Simulation summary

At the rev-vdW-DF2 level, the Langmuir–Hinshelwood step cyclo[CCHCH(O)CHCH](a) + O(a) → cyclo[CCCH(O)CHCH](a) + OH(a) over Mo(321) shows a TS C···H distance (bond cleavage) of 1.48 Å, a length of the forming H-O bond in the transition state of 1.28 Å, a magnitude of the imaginary vibrational wavenumber at the saddle point, slab kept rigid of 1546 cm⁻¹, a q_Bader(ads) at the TS of -2.90 e and a zero-point energy correction to the forward activation energy of -0.14 eV.
According to rev-vdW-DF2, the loss of one H atom from adsorbed CH2C(C)CH2 to the Ru(10-11) surface, leaving CH2C(C)CH* and H* has a TS C···H distance (bond cleavage) of 1.63 Å, a magnitude of the imaginary vibrational wavenumber at the saddle point, slab kept rigid of 877 cm⁻¹, a q_Bader(ads) at the TS of -0.94 e and a zero-point energy correction to the forward activation energy of -0.15 eV.